ordered HgSe<sub>0.25</sub>S<sub>0.25</sub>Te<sub>0.5</sub> (Pm) / Stillinger-Weber (force field) / E<sub>mix</sub> (ref. Hg<sub>2</sub>SeTe and Hg<sub>2</sub>STe, both P3m1) -0.020 meV per atom